formula	symmetry	system	theory	remark	result
MgZr2Mo (110)	P4/mmm	9.6-Å-thick slab	vdW-DF-cx	-	density of states within about 0.2 eV of the Fermi level 1.143 states/eV per atom
ScNbN2	P63/mmc	(11-20) surface, 7.6 Å film	HSE06	doubtful: the k-points may have missed a band edge, or a crossing of bands	electron affinity 3.16 eV
In3Bi3Te2Se4	P1	-	GAM	-	formation energy -0.23 eV/atom
NbIrNi4	F-43m	v_{Nb}^{0}, pure-element reservoirs, 24-atom supercell	PBEsol	-	formation energy 5.49 eV
Zr2NiZn3	-	(10-10)-oriented slab, around 9 Å in thickness, indices relative to the ordered structure's axes	r²SCAN	-	density of states within about 0.2 eV of the Fermi level 0.638 states/eV per atom; spin polarisation near the Fermi level 4.84 %; largest spin moment on one atom 0.751 μB
Ir7Zn	Fm-3m	neutral Zn-on-Ir antisite (next to 12 Ir), 32-atom cell, Ir-rich	SCAN+rVV10	doubtful: it includes the strain energy of another functional's geometry	formation energy 0.46 eV
MgHf4N5	I4/m	H_{i}^{0}, 30-atom host supercell	SG4	-	density of states within about 0.4 eV of the Fermi level 0.198 states/eV per atom
MgPtPdGe (110)	F-43m	6.6-Å-thick slab	HSE06	-	computed band gap 0.00 eV
MoGeO2 (11-20)	R-3m	8.4-Å-thick slab	r²SCAN	-	density of states within about 0.2 eV of the Fermi level 0.261 states/eV per atom
PtAg2Cu4 (11-20)	R3m	4.1-Å-thick slab	HISS	doubtful: it includes the strain energy of another functional's geometry	surface energy 1.37 J/m2
AlCl3	R-3	2D form, 4 ML	r2SCAN+D3(BJ)	doubtful	hole mass (harmonic mean over directions) 2.038 m_e
Zr4FeRu3Co16	P-43m	-	r²SCAN	-	volume 12.9 Å³/atom
Pd2PtAu7Ag	Cm	-	r²SCAN	-	density of states within about 0.4 eV of the Fermi level 0.357 states/eV per atom; energy of mixing from Pd2Au8Ag and Pd2Pt8Ag in the C2/m structure 9.096 meV/atom
Heusler Co2FeSi	-	Zn_{Si}, on 1 of 8 sublattice sites	PET-OMat-S (machine-learned potential)	-	substitution energy 0.74 eV
Pd3Au4 (010)	Immm	3.9-Å-thick slab	optB88-vdW	doubtful: it includes the strain energy of another functional's geometry	surface energy 1.54 J/m2
SrCa4Ag2	P21/m	-	PBEsol	-	formation energy -0.17 eV/atom